Formula  Space group  System  Theory  Mean IS (vs. metallic Ru) [mm/s]
Ru5V7  Cmmm  99Ru Mössbauer spectrum  DFT-r2SCAN  0.12
Ru3FeTa4  I4/mmm  99Ru Mössbauer spectrum  DFT-r2SCAN  0.07